First-principles data

HSE06 run on hafnium tungstate (HfW2O8) (P-31c) finished: theoretical smallest direct gap = 5.14 eV
PBEsol, for the best-conducting or the mean polarisation run on RuSr4Si (P4/nmm), wavelength: 633, thickness: 10 (remark: above a zero of ε1 at 4.59 eV that is too damped to count) finished: lowest plasmon energy for the most conductive or the average polarisation = 7.26 eV
r2SCAN run on Bi8SiF6 (P1) finished: bulk modulus = 21 GPa
r2SCAN, for the best-conducting or the mean polarisation run on TiLaN2 (Pnma), wavelength: 5000, thickness: 10 (remark: above a zero of ε1 at 1.41 eV that is too damped to count) finished: lowest plasmon energy for the most conductive or the average polarisation = 12.68 eV
r2SCAN run on Pd3ZnO7 (R-3) finished: shear modulus = 45 GPa, Young's modulus = 119 GPa
r2SCAN run on TiBa3O5 (Amm2) (remark: without LO-TO splitting) finished: top zone-centre optical mode = 545 cm^-1
r2SCAN+U run on CrGaTeO6 (P42nm), temperature: 300 finished: 4-phonon to total scattering rate ratio τ_4ph⁻¹/τ_tot⁻¹ for heat-carrying modes (phonon BTE, r2SCAN+U, 300 K) = 3.0 %, MFP above which phonons contribute half of κL at room temperature from the Boltzmann transport equation with r²SCAN+U = 104.3 nm, gain in phonon thermal conductivity at room temperature with a single isotope per element (r2SCAN with a Hubbard U) = 2.6 %
Boltzmann equation in the hybrid HSE06 run on thiospinel manganese thiochromite finished: fractional contribution of the wave-like channel to κph at room temperature (BTE, HSE06 force constants) = 1.70 %, mean relative phonon linewidth at room temperature (BTE, HSE06) = 0.56 %
r2SCAN run on Tl5HgZrLu (001) surface (P4/mmm) finished: specific surface energy = 0.64 J/m²
r2SCAN run on Sn4Pd (Ccce) finished: density = 8.00 g cm⁻³, cohesive energy per atom = 3.58 eV per atom, Fermi-level density of states = 0.316 per eV per atom
r2SCAN run on Ti2HfN2 (Immm) finished: density = 8.16 g cm⁻³, ΔE vs. competing phases = -17 meV per atom, cohesive energy per atom = 6.74 eV per atom, Fermi-level density of states = 0.40 per eV per atom
AMSET (on r2SCAN's bands) run on calcium oxide (CaO) (P63/mmc), wavelength: 193, thickness: 2000, diameter: 50, bias: 3, gap: HSE06, bands: semilocal finished: electron mobility (μe) in the PD = 52.3 cm²/Vs, μh (photodiode) = 7.9 cm²/Vs
r2SCAN+rVV10 run on orthorhombic gallium(III) selenide (100) surface finished: specific surface energy = 0.50 J/m²
r2SCAN run on MnFeSi3 (P-4c2) finished: magnetic moment per atom = 0.20 μ_B/atom
HSE06 run on Pd2Rb4PoSe2S (Pmma) finished: theoretical smallest direct gap = 2.08 eV
DD-r2SCANH with spin-orbit coupling run on TiMgRb3Br9 (P6322) finished: lowest direct band-to-band transition energy minus band gap in DD-r2SCANH = 0.03 eV
Boltzmann equation in r2SCAN+U run on FeMnBaF7 (P21/c) (remark: without scattering by spins) finished: ratio of the largest to the smallest principal lattice thermal conductivity at room temperature in r2SCAN with a Hubbard U correction = 1.2, lattice thermal conductivity along the least conductive direction at room temperature (r2SCAN+U) = 1.01 W/m·K, κl,avg (300 K, phonon BTE, r2SCAN+U) = 1.09 W/m·K
Meep, on r2SCAN run on TaIr (P4/mmm) finished: image contrast of the mask's dense lines = 93.6 %, reticle-induced offset in best focus between two pitches = 6.0 nm
r2SCAN run on CuRhMg4 (I422) finished: density = 4.07 g cm⁻³, ΔE vs. competing phases = -14 meV per atom, cohesive energy per atom = 2.98 eV per atom, Fermi-level density of states = 0.19 per eV per atom
r2SCAN with the coupling to phonons run on Zr2O (P-3m1) finished: Sommerfeld constant γ from r2SCAN = 2.64 mJ/(mol K²)
r2SCAN run on rhodium dioxide (RhO2) (P42/mnm) (remark: the magnetic order is undecided) finished: largest local moment = 0.32 μ_B, net magnetization = 0.26 T, magnitude of the spin polarization at the Fermi level = 21 %, energetic preference for ferromagnetism over the lowest-lying alternative ordering = 0.0 meV per magnetic atom
r2SCAN run on AuAg2Na3S3 (Cmcm) finished: magnetic moment per atom = 0.00 μ_B/atom
r2SCAN run on LiScSe2 (I41/amd), no spin finished: theoretical bandgap = 1.28 eV
the Boltzmann equation for a metal (r2SCAN, scaled by Ziman's formula, with PBEsol's spin-orbit correction) run on AlHf3N (Cmcm) finished: Ziman resistivity ρe-ph at T = 77 K (r²SCAN plus SOC correction, if any) = 4.78 μΩ cm